DFT results

formula  case  theory  remark  result
HCl/Si(111):OH, with each top-layer Si bonded to a single OH  undissociated, 0.87 molecules/nm²  r²SCAN+rVV10  partly dissociated, with a bond stretched by over 18%; an idealized termination  shortest bond from adsorbate H to surface O 1.21 Å; shortest hydrogen bond (Cl-H···O, from the adsorbate's H to the acceptor) 1.21 Å; largest change in Cl-H bond length on adsorption 0.258 Å
atomic H adsorbed on dried amorphous SiO2, with strained, exposed Si and 1.4 free OH per nm²  θ = 0.69 nm⁻²  r²SCAN+rVV10  one small patch, and a learned potential made the glass; the surface is metastable, as it has a lower form; a bond of the surface opens  shortest bond from adsorbate H to surface O 0.96 Å
H adatom on clean m-HfO2(001)  θ = 0.95 nm⁻²  r²SCAN+rVV10  the surface is metastable, as it has a lower form  shortest bond from adsorbate H to surface O 0.97 Å